Calculated properties

According to DFT (PBEsol), InGa3S4 [Pm] has a bulk modulus of 33 GPa.

According to DFT-LDA, neutral interstitial hydrogen in GeSi5N8 [I-4] (56-site supercell, all Δμ = 0 relative to the elemental phases) (remark: doubtful: it includes the strain energy of another functional's geometry) has a formation energy of 2.36 eV.

At the DFT-LDA level, ZnSnN2 [P-6m2] shows an average volume per atom of 12.7 A^3/atom.

At the r2SCAN meta-GGA level, Si2C(010) surface [C2221] (11.0 Å thick film) (remark: doubtful: the cells may differ in a second way, such as a distortion that only some of them made, so their differences needn't come from the stated change) shows an electron work function of 4.88 eV.

According to DFT (PBEsol), a neutral nitrogen monovacancy (site 1 of 5) in In2Ga3N5 [R3m] (calculated in a cell of 30 atoms) (remark: doubtful: the moment doesn't fit the electron count, so bands are partly filled on this k-mesh) has a total magnetic moment per cell of 0.645 μ_B and a largest local spin magnetic moment μ_spin of 0.069 μ_B.

At the DFT (PBEsol) level, MoReS2Te2(110) surface [Imm2] (5.0 Å thick film) shows a density of states within about 0.2 eV of the Fermi energy of 0.461 states/eV per atom.

At the rev-vdW-DF2 level, Ni2SbPS6 [P31m] shows a lattice constant a of 5.934 Å, a c of 6.227 Å, a density of 4.044 g cm⁻³, an average nearest-neighbour interatomic distance of 2.228 Å and an average spacing between neighboring layers of 6.227 Å.

According to DFT (PBEsol), RuCoCu2(11-20) surface [P3m1] (6.4 Å thick film) has a net magnetic moment μ of 0.48 Bohr magnetons per atom.

According to WC, the (110) surface of Hf2TiC2O [I4/mmm] (4.5 Å film) has a density of states within about 0.2 eV of the Fermi energy of 0.403 states/eV per atom.

According to DFT-LDA, indium replacing molybdenum in MoVS2Te2 [P-6m2] (1 in every 4 substituted) has a density of states within about 0.4 eV of the Fermi energy of 0.652 states/eV per atom, a spin polarization near the Fermi level of -6.83 %, a total magnetic moment per cell of 3.081 μ_B and a largest local spin magnetic moment μ_spin of 0.845 μ_B.

According to PW91, lithium replacing nickel (next to 4 Mn and 8 Ni) in MnFePtNi5 [P4/mmm] (20% Li-doped) has a density of states within about 0.4 eV of the Fermi energy of 0.750 states/eV per atom, a spin polarization near the Fermi level of -22.22 %, a total magnetic moment per cell of 8.87 μ_B and a largest local spin magnetic moment μ_spin of 3.315 μ_B.

At the DFT (PBEsol) level, indium replacing gallium (site 3 of 5) in Ga5PAs4 [Cm] (1 in every 15 substituted) shows a substitution energy E_sub of 0.41 eV.

At the WC level, a 2D slab of ZnSiTe3 [R3m] (1 ML) shows a density of states within about 0.2 eV of the Fermi energy of 0.394 states/eV per atom.

According to DFT (PBE), cobalt replacing ruthenium (8-fold site) in Hf3Ru2 [P-3] (1 in every 12 substituted) has a lattice constant a of 6.951 Å, a c of 4.700 Å, a mean distance between the dopant and its 2 nearest neighbours of 2.256 Å and a lattice volume change on a per-atom basis of -1.091 %.

At the HSE06@PBE level, neutral antisite selenium on the sulfur sublattice (next to 3 Sn) in SnGeSSe [Pm] (calculated in a cell of 32 atoms) shows a calculated widest gap in the density of states around E_F of 0.938 eV and a calculated HOMO-LUMO energy gap ΔE_HL of 0.938 eV.

According to DFT (PBE), Ni2B [I4/mcm] has a density of states within about 0.4 eV of the Fermi energy of 0.641 states/eV per atom.

According to DFT (PBE), LiNbO3-type ZnGeO3(11-20) surface [R3c] (10.2 Å thick film) has an average nearest-neighbour interatomic distance of 1.886 Å, a slab thickness between the outermost nuclei of 9.640 Å and a closest atom–atom distance of 1.766 Å.

According to SevenNet-l3i5 (machine-learned potential), AgO4I(110) surface [I-42m] (14.7 Å thick film) has a surface energy per unit area of 0.03 J/m².

According to DFT (PBE), HfTiSi4 [F222] (remark: doubtful: it includes the strain energy of another functional's geometry) has a heat of formation of -0.52 eV per atom.

At the BLYP level, a (110) slab of gupeiite (Fe3Si) (7.8 Å thick film) (remark: doubtful: it includes the strain energy of another functional's geometry) shows a surface energy per unit area of 1.59 J/m².

According to PET-OMAD-S (machine-learned potential), NaAg3Li4S4 [P-43m] has an average volume per atom of 17.6 A^3/atom.

At the DFT (PBEsol) level, tetragonal Fe2B(101) surface [I4/mcm] (6.4 Å thick film) shows an average nearest-neighbour interatomic distance of 2.056 Å, a slab thickness between the outermost nuclei of 5.246 Å and a closest atom–atom distance of 1.968 Å.

At the DFT (PBE) level, HfZrGe2(100) surface [Pmmn] (4.0 Å thick film) shows an average nearest-neighbour interatomic distance of 2.760 Å, a slab thickness between the outermost nuclei of 2.516 Å and a closest atom–atom distance of 2.711 Å.

At the DFT (PBE) level, Mo6AlPt [Pm-3] shows a density of states within about 0.4 eV of the Fermi energy of 0.684 states/eV per atom.

According to DFT (PBEsol), InAlNSb [P3m1] (remark: doubtful) has a Fermi-surface average of v_F of 3.997 10⁵ m/s.

According to DFT (PBEsol), a neutral antimony monovacancy (next to 3 Al and 1 B) in AlBSb2 [R3m] (28-site supercell, all Δμ = 0 relative to the elemental phases) has a formation energy of 0.93 eV.

According to DFT (PBEsol), a (100)-oriented film of SrSnP (around 9 Å in thickness, indices relative to the ordered structure's axes, outermost Sn exchanged for Ga) has a density of states within about 0.2 eV of the Fermi energy of 0.257 states/eV per atom.

At the DFT (PBEsol) level, a 2D slab of 1T-NbS2 [P-3m1] (3-layer stack) shows an electron work function of 5.50 eV.

At the vdW-DF level, carbon replacing phosphorus in CuAu-ordered Ga2PAs [P-4m2] (1 in every 8 substituted) (remark: doubtful: it includes the strain energy of another functional's geometry) shows a substitution energy E_sub of 2.65 eV.

At the DFT (PBE) level, B substituting for C (site 3 of 4) in Hf6TaC7 [C2/m] (7.14% B) shows a lattice constant a of 10.86 Å, a b lattice parameter of 3.273 Å, a c of 9.823 Å, a mean distance between the dopant and its 6 nearest neighbours of 2.350 Å and a lattice volume change on a per-atom basis of 0.716 %.

At the optB88-vdW level, a neutral manganese monovacancy in cubic MnZrF6 [Fm-3m] (calculated in a cell of 32 atoms) shows a calculated widest gap in the density of states around E_F of 1.704 eV and a calculated HOMO-LUMO energy gap ΔE_HL of 0.000 eV.

According to DFT-LDA, CaB6(110) surface [Pm-3m] (5.9 Å thick film) (remark: doubtful) has an electron work function of 5.35 eV. Experimentally, CaB6 (Pm-3m) has a work function of 2.86 eV (thermionic emission).